Calculated properties

With r2SCAN+U, we obtain for Ca16GeMo15O48 (#2) a ΔEf of -2.6 eV atom⁻¹.
Calculations on the Mn2Ir(111) surface (#65) with r²SCAN yield a workfunction of 4.2 eV.
With r²SCAN, we obtain for ThCu2Ga3 (P6/mmm) a bulk modulus of 115 GPa.
With r2SCAN+rVV10, we obtain for PtAu2 (P-3m1) a net spin moment of 0.0 μB per atom.
With r²SCAN, we obtain for Nb5Ir (Cmmm) a ΔEf of -0.3 eV atom⁻¹.
Calculations on La2Ni3IrSn4 (#99) with r²SCAN yield a ΔEf of -0.6 eV atom⁻¹.
With band alignment in G0W0 (on r2SCAN's bands), we obtain for the (0001) surface of rhombohedral Sb2Te3 (R-3m) a quasiparticle ionisation energy (IE) from G_0W_0 of 5.13 eV and an EA (G0W0) of 4.67 eV.
Calculations on NbMo2Si6 (#139) with r²SCAN yield a volume per atom of 14 Å³ per atom.
With r2SCAN+rVV10, we obtain for TaSe5 (#63) a net spin moment of 0.0 μB per atom.
With r2SCAN+rVV10, we obtain for BaSc2Te4 (Pnma) a lowest antisite pair formation energy of 2.84 eV.
With r2SCAN, against HSE06's band edges, we obtain for N incorporated on the O sublattice (N(O)) in TeSO4 (#9) a deepest defect level measured from the nearest band edge of 1.54 eV, an acceptor ionisation energy (EA − EV) of 1.54 eV, a classical capture barrier of 0.36 eV and a photon energy at the acceptor emission maximum of 1.36 eV.
Calculations on the Mn3Co4Ga(114) surface (#139) with r²SCAN yield a workfunction of 4.5 eV.
Calculations on Zr2TiTe4 (#12) with r2SCAN+rVV10 yield a net spin moment of 0.0 μB per atom.
With r2SCAN+U, we obtain for Fe6Ti4O15 (P-1) (remark: the magnetic order is undecided) a largest site-resolved magnetic moment of 3.92 μ_B, a μ_0M_s of 0.71 T and a magnetic energy difference ΔE = E_other − EFM (lowest-energy other order) of -50 meV per magnetic atom.
With r2SCAN+rVV10, we obtain for LiBa3Pb3 (C2/m) a modulus of rigidity of 17 GPa and a Young's modulus of 42 GPa.
With r2SCAN+rVV10, we obtain for In2AsSe (#123) a theoretical band gap of 0.0 eV.